DFT results

r²SCAN predicts that MgZn₂In (P4/mmm) has a mean Bader effective charge QB of Mg of 1.56 e, a mean Bader effective charge QB of Zn of -0.50 e and a mean Bader effective charge QB of In of -0.55 e.

r²SCAN shifted to the HSE06 gap gives Tl₂PuTa₃O₁₂ (R3̄m) a n∞ of 2.25, an ε∞ of 5.05, a real part of the complex refractive index at 589 nm of 2.40, a long-wavelength refractive-index anisotropy of 0.028, a Δn(589 nm) of 0.056 and an E_onset (direct absorption, α = 1/μm) of 2.80 eV.

r²SCAN gives SrPd(PO4)2 (P-3) a Pd 4d electron count per atom (filled states) of 7.8, a DOS-weighted average of E − E_VBM over occupied Pd 4d states of -3.57 eV, a P 3p electron count per atom (filled states) of 1.1, a DOS-weighted average of E − E_VBM over occupied P 3p states of -5.00 eV, an O 2p electron count per atom (filled states) of 5.0 and a DOS-weighted average of E − E_VBM over occupied O 2p states of -2.88 eV.

HSE06 predicts that Rb₂LiIrF₆ (Fm3̄m) has a computed bandgap energy of 4.52 eV.

r²SCAN predicts that MnSnVSe₃ (Cmcm) has a net magnetic moment μ of 0.00 μB per atom.

r²SCAN gives Fe₅Rh₂Pt₅ (C2/m) a magnitude of ms(Rh) with SOC of 0.53 μB, a magnitude of ms(Pt) with SOC of 0.36 μB and a total spin magnetic moment with spin-orbit coupling of 18.52 μB per formula unit.

r²SCAN gives Mg₂IrSn (P6₃/mmc) an ε′(633 nm) of -0.51 and an imaginary part of the dielectric constant at a wavelength of 633 nm of 14.

r²SCAN gives CuAl₃ (Pnma) a bulk modulus B0 of 103 GPa.